Rb<sub>2</sub>HfTe<sub>3</sub> (space group C2/m) by r2SCAN+rVV10 => density ρ 5.45 g cm⁻³, cohesive energy (E<sub>coh</sub>) 3.79 eV per atom
LaYSe<sub>3</sub> (011) (space group Cmcm) by r2SCAN+rVV10 => specific surface energy 0.7 J m⁻²
CaPd<sub>2</sub>O<sub>5</sub> (space group P-1), He in an interstitial position by r2SCAN meta-GGA => change in total magnetization of the cell upon insertion of one He atom 0.00 μB
K<sub>40</sub>Cu<sub>7</sub>GaO<sub>16</sub>Se<sub>8</sub> (space group Imm2) by HSE06 hybrid DFT => heat of formation -1.1 eV per atom
ordered In<sub>0.5</sub>Ga<sub>0.5</sub>S (space group R3m) by the study of doping limits (r2SCAN+rVV10, against HSE06's band edges) => p-type Fermi level limit above E<sub>v</sub> -0.01 eV, n-type doping limit (E<sub>CBM</sub> − E<sub>F</sub>) -0.27 eV, max(n-type doping limit below CBM, p-type doping limit above VBM) -0.01 eV
C15 ZrZn2 (space group Fd-3m) by the RPA on formation and cohesion (on r2SCAN's orbitals) (remark: from hcp Zr) => compound formation energy from RPA total energies -0.28 eV per atom; vs measured: formation enthalpy -0.512 eV/atom (298 K)
MgZn3O4 (space group Pmc21), (010) surface by r2SCAN meta-GGA (remark: on (010), C next to Zn, H to O) => energy barrier for dissociating gaseous CH<sub>4</sub> on the surface (r²SCAN) 0.77 eV, r2SCAN E<sub>act</sub> for CH<sub>4</sub>_ads dissociation 0.95 eV, r2SCAN TS energy for CH<sub>4</sub> dissociation relative to the gas-phase molecule and clean surface 0.77 eV, energy of dissociatively adsorbed CH<sub>4</sub> with adjacent fragments, using the r²SCAN functional 0.17 eV
Fe<sub>3</sub>Pt (space group Pm-3n), neutral vacant Fe site by r2SCAN meta-GGA => M<sub>tot</sub>(with vacancy) − M<sub>tot</sub>(pristine) -2.67 μB